Simulation summary

Calculations on Pt₅Te₄ (#87) with r²SCAN yield a net moment of 0.00 μB/atom.

Calculations on RePd₂ (#164) with r²SCAN yield a shear modulus of 95 GPa and a Young's modulus of 252 GPa.

Calculations on CsZr₂₈Se₃₀ (#25) with r²SCAN yield a net moment of 0.00 μB/atom.

With r²SCAN, we obtain for Sn3Si (I-42d) a volume of 31.0 Å³/atom.

Calculations on Rb₃BiS₃ (#198) with HSE yield a theoretical band gap of 3.42 eV.

Calculations on TaNi2Be (P63/mmc) with GGA-PBEsol yield a theoretical band gap of 0.00 eV.

With r²SCAN, we obtain for Mg₆OsTe₃₅O₇₈ (#1) (remark: the magnetic order is undecided) a net moment of 0.02 μB/atom.

Calculations on the (210) surface of Mo3As (Pm-3n) with r²SCAN yield a surface energy of 1.67 J/m2.

With r²SCAN, we obtain for Ti₇Ta₅Pd₁₆ (#99) a theoretical band gap of 0.00 eV.

Calculations on Ra3SnSi3Se (Pnma) with HSE yield a theoretical band gap of 1.36 eV.

With r²SCAN, we obtain for a (110)-oriented ordered In₀.₅Al₀.₅Te surface (#140) a surface energy of 0.13 J/m2.

Calculations on Hf₂ZrAl (#139) with r²SCAN yield a bulk modulus of 106 GPa.